Crystal; Case; Method; Remark; Result
clean 2×1-reconstructed Si(001) surface; "band of the rock of GeH2 bonded to Ge and Si (mixed with the rock of GeH2 bonded to Ge; motion of the slab's own bonds; one mode per cell) at the reacting site after the step Ge2H6(g) → Ge2H5* + H* (at neighbouring atoms of two dimers in one row (bare Si and bare Si)), 2.4 nm² cell"; PBEsol; "not checked against measurements; the product may have lower forms; less sure, as it couples to atoms that were held"; IIR per cell (E ⊥ surface) 0.0 km/mol
β-Si3N4(0001) with 6.0 NH2 and 6.0 NH per nm²; band of the symmetric N-H stretch of NH2 bonded to Hf and Si (one mode per cell) at the reacting site after the step N-H* + Hf(NMe2)4 → N-Hf(NMe2)3* + HNMe2, 1.5 nm² cell; r²SCAN+rVV10; "not checked against measurements; the product may have lower forms"; IIR per cell (E ⊥ surface) 0.0 km/mol
hydroxylated α-cristobalite SiO2(101) (single silanols, 4.9 OH/nm²); "band of the C-C stretch of CH2 bonded to C and Si (mixed with the C-C stretch of CH3 bonded to C; skeletal bend at Si bonded to C and three O; the higher in wavenumber of 2 such; one mode per cell) at the reacting site after the step O-H* + Si(nPr)(OMe)3 → O-Si(nPr)(OMe)2* + MeOH, 1.6 nm² cell"; rev-vdW-DF2; "not checked against measurements; the product may have lower forms"; IIR per cell (E ⊥ surface) 0.4 km/mol
Si0.5Ge0.5(100)-(2×1), with one H on each dimer atom; "band of the Si-H stretch of SiH bonded to two Ge and Si (mixed with the Si-H stretch of SiH bonded to three Ge; 2 modes per cell) at the reacting site before the step Si-H* + Hf(NMe2)4 → Si-Hf(NMe2)3* + HNMe2, 1.2 nm² cell"; PBEsol; "not checked against measurements; one random arrangement of the alloy; rough, from few k-points"; in-plane IR intensity per cell (x + y) 58 km/mol
OH-covered monoclinic HfO2(-111) (2.3 terminal OH nm⁻², 2.3 bridging OH nm⁻²); band of the bend of OH bonded to Hf (one mode per cell) at the reacting site before the step (O)2HfCl2* + H2O → (O)2HfCl(OH)* + HCl (earlier: HfCl4 binds at O-H and loses Cl as HCl, then the grafted group loses Cl as HCl to another O-H), 1.3 nm² cell; PBEsol; "not checked against measurements; rough, from few k-points"; in-plane IR intensity per cell (x + y) 130 km/mol
amorphous Al2O3 slab bearing 7.2 OH per square nanometer of surface; "band of the bend of OH bonded to two Al (the 4th highest in wavenumber of 6 such; one mode per cell), 1.1 nm² cell"; r²SCAN+rVV10; "not checked against measurements; one small patch, and a learned potential made the glass"; IIR per cell (E ⊥ surface) 62 km/mol
H-covered Ge(001)-2×1, with its top layer of Si; "band of the Si-H stretch of SiH2 bonded to two Ge (4 modes per cell) at the reacting site before the step H* + H* → H2(g) (with both atoms from the first of two neighbouring top atoms that aren't dimerised (SiH-H and SiH-H); each site atom also has an outer H), 2.6 nm² cell"; r²SCAN+rVV10; "not checked against measurements; this method's intensities are noisy on Si and Ge, and weak ones by twofold or more"; IIR per cell (E ⊥ surface) 37 km/mol
NH2/H-terminated AlN(10-10) (one NH2 on each surface Al, one H on each surface N); band of the bend of NH bonded to three Al (12 modes per cell), 0.9 nm² cell; r²SCAN+rVV10; not checked against measurements; IIR per cell (E ⊥ surface) 7.4 km/mol